Computed values

Formula; System; Functional; Remark; Result
α-cristobalite SiO₂(101) with 4.9 Q³ silanols/nm²; "surface O atom (bonded to Si, and to Si of the adsorbate; 0.1 Å above the adsorbate-free surface's top heavy atom) beside the adsorbed product of the step O-SiMe2(NMe2)* + H2O → O-SiMe2(OH)* + HNMe2 (earlier: SiMe2(NMe2)2 binds at O-H and loses NMe2 as HNMe2), surface coverage 0.61 nm⁻²"; r2SCAN+rVV10; the product may have lower forms; "length of the O–Si bond 1.59 Å; O–Si(ads) bond length 1.63 Å"
Si(100)-(2×1), with one NH2 and one H on each dimer, and every NH2 on the same side of the row; O atom (bonded to 2 Si of the surface) of reacted H2O2 (split into H2O (with no bond to the surface) and O (on Si)), coverage 0.85 per nm²; r2SCAN+rVV10; other products may be lower; "O–Si bond length to the surface 1.66 Å; height h above the top non-H atom of the adsorbate-free slab -1.0 Å"